First-principles data

Crystal  Space group  System  Method  Result  lab value
Li4Ga4Al2SnGe  Cm  -  PET-OMat-S (machine-learned potential)  ΔE_f -0.19 eV/atom  -
rutile SnO2  P42/mnm  (100) surface, 12.1 Å film  HSE06@PBE  computed band gap 2.78 eV  bulk SnO2 (rutile, P42/mnm): band gap 3.5 eV